- BaTiTa2O8 in P-3m1: DFT (PBEsol) lowest zone-center optical phonon frequency (negative if imaginary) -39.66 cm^-1, mean clamped-ion dielectric constant 4.062, directionally averaged long-wavelength refractive index 2.015, birefringence Δn (n_e − n_o) -0.042
- ordered In0.5Al0.5P0.5Sb0.5 in R3m, lattice parameters set to InAlAsSb values: r2SCAN meta-GGA lowest zone-center optical phonon frequency (negative if imaginary) 39.67 cm^-1